[RPBE on r²SCAN geometries] TiSi (Pnma), dissolved Sn, rich limits set by the pure elements or spontaneous vacancies, ignoring other compounds (remark: not checked against measurements): equilibrium activation energy of diffusion as an interstitial, from its most stable site (Ti-rich) = 7.20 eV, equilibrium activation energy of diffusion as an interstitial, from its most stable site (Si-rich) = 5.73 eV